Calculations on Rb₂MnI₂Br₄ (I4/mmm) with r2SCAN+U+rVV10 yield a magnetisation of 0.12 T and a spin polarisation at Fermi level of 52 %.

With r2SCAN meta-GGA, we obtain for Co4MnS8 (C2/m) a magnetisation of 0.19 T and a spin polarisation at Fermi level of 26 %.